At the r²SCAN+rVV10 shifted to the HSE06 gap level, tetragonal SnSrK2Se4 [I-42m, tetragonal] shows an onset of direct absorption at 1 per μm of 2.89 eV, a calculated onset above band gap of 0.13 eV, an onset of direct absorption at 10 per μm of 3.22 eV, a direct absorption at 589 nm of 0.00 per μm and an efficiency of an ideal solar cell 0.5 μm thick by direct absorption of 5.6 %. At the r²SCAN level, TaNb12Ir3 [Pmmm] shows a states at Fermi level with spin-orbit coupling of 0.72 per eV per atom and a cohesive energy with spin-orbit coupling of 6.81 eV/atom.